Simulation summary

amorphous Al₂O₃ with a surface OH density of 7.2 nm⁻², O atom (in H2O; bonded to 2 H, and to Al of the surface; donating 2 H bonds to O) of reacted OH (turned into H2O (with H from the slab, on Al)), areal coverage of 0.90 per square nanometer by r2SCAN on r2SCAN+rVV10 geometries (remark: one small patch, and a learned potential made the glass; the surface is metastable, as it has a lower form; other products may be lower) => initial-state Bader charge of O (no core hole) -1.39 e, Q_Bader of O (final state, incl. core-hole charge) -0.87 e, adsorbate Bader electron gain in the core-hole state (overstates charge transfer) 0.20
HfZrO₄ in Pc, #7, complex formed by Hf-site W and an O-site vacancy, -2 charge state, polar o-phase, Hf and Zr ordered on alternate (001) planes, O site with O–Zr = 2.04–2.16 Å (×2) and O–Hf = 2.13 Å (×1) by r2SCAN meta-GGA => Bader charge of one O atom 3.7 Å from the defect center -1.30 e, Bader charge of one O atom 3.8 Å from the defect center -1.29 e, Bader charge of one O atom 4.0 Å from the defect center -1.35 e, Bader charge of one O atom 4.6 Å from the defect center -1.33 e, Bader charge of one Zr atom 4.9 Å from the defect center 2.67 e
α-cristobalite SiO2(101) with 4.9 single silanols per nm², O atom (in C8H19HfN2O2; bonded to C and Hf; one of 2 alike) of the adsorbed product of the step O-Hf(NEtMe)3* + AcOH → O-Hf(NEtMe)2(OAc)* + HNEtMe (earlier: Hf(NEtMe)4 binds at O-H and loses NEtMe as HNEtMe), coverage 0.61 per nm² by r2SCAN on r2SCAN+rVV10 geometries (remark: the product may have lower forms) => initial-state Bader charge of O (no core hole) -1.24 e, Q_Bader of O (final state, incl. core-hole charge) -0.71 e, adsorbate Bader electron gain in the core-hole state (overstates charge transfer) 0.11, spread of the O 1s initial-state shifts across like atoms (highest minus lowest) 0.19 eV
monoclinic ZrO₂ in P2₁/c, #14, complex formed by Zr-site Ge and Zr-site Y, charge state -1 by r2SCAN meta-GGA => Bader charge of one O atom 0.8 Å from the defect center -1.33 e, Bader charge of one O atom 2.2 Å from the defect center -1.31 e, Bader charge of one O atom 2.4 Å from the defect center -1.31 e, Bader charge of one O atom 2.5 Å from the defect center -1.38 e, Bader charge of one Zr atom 2.9 Å from the defect center 2.65 e, q_Bader(O) averaged over 2 atoms 3.0 Å from the defect center -1.35 e
bare bixbyite Y2O3(111), O atom (in CHO2; bonded to C, and to Y of the surface) of reacted HCOOH (split into CHO2 (on Y) and H (on O)), coverage 0.52 per nm² by r2SCAN on r2SCAN+rVV10 geometries (remark: other products may be lower) => initial-state Bader charge of O (no core hole) -1.26 e
monoclinic HfO₂ in P2₁/c, #14, complex formed by Hf-site Y and an O-site vacancy, defect charge +1, O site with CN = 3, host d(O–Hf) = 2.04–2.14 Å by r2SCAN meta-GGA => Bader charge of one O atom 2.1 Å from the defect center -1.32 e, Bader charge of one O atom 2.3 Å from the defect center -1.32 e, Bader charge of one O atom 2.4 Å from the defect center -1.36 e, Bader charge of one O atom 2.5 Å from the defect center -1.36 e, Bader charge of one O atom 2.8 Å from the defect center -1.33 e, Bader charge of one Hf atom 2.8 Å from the defect center 2.59 e
(0001)-oriented hexagonal La₂O₃ with a hydroxylated surface carrying 10.0 OH sites per nm², surface O atom (bonded to H and La, and to Ta of the adsorbate; donating an H bond to O; 0.3 Å above the adsorbate-free surface's top heavy atom) beside the adsorbed product of the step O-Ta(NMe2)4* + H2O → O-Ta(NMe2)3(OH)* + HNMe2 (earlier: Ta(NMe2)5 binds at O-H and loses NMe2 as HNMe2), areal coverage of 0.83 per square nanometer by r2SCAN on r2SCAN+rVV10 geometries (remark: one of several forms of this termination; the surface is metastable, as it has a lower form; the product may have lower forms) => initial-state Bader charge of O (no core hole) -1.33 e
bare θ-TaN(0001), ending in Ta, O atom (in C2H3O; bonded to C, and to 3 Ta of the surface) of reacted acetic acid (split into C2H3O (on Ta), O (on Ta) and H (on Ta)), areal coverage of 1.12 per square nanometer by r2SCAN on r2SCAN+rVV10 geometries (remark: the surface is metastable, as it has a lower form; other products may be lower) => initial-state Bader charge of O (no core hole) -1.20 e, Q_Bader of O (final state, incl. core-hole charge) -0.77 e, adsorbate Bader electron gain in the core-hole state (overstates charge transfer) 0.66